Computed values

crystal	space group	functional	result
EuFe4Sb12	Im-3	r2SCAN	per-atom electron population of the occupied Eu(5d) states 1.8; per-atom electron population of the occupied Eu(4f) states 6.9; europium 4f band centre (filled states only, Fermi level at zero) -0.44 eV; per-atom electron population of the occupied Fe(3d) states 7.0; iron 3d band centre (filled states only, Fermi level at zero) -1.75 eV; per-atom electron population of the occupied Sb(5s) states 1.7
Ti₆AuGa₅	Immm, no. 71	r2SCAN	per-atom electron population of the occupied Ga(4p) states 2.5; gallium 4p band centre (filled states only, Fermi level at zero) -3.22 eV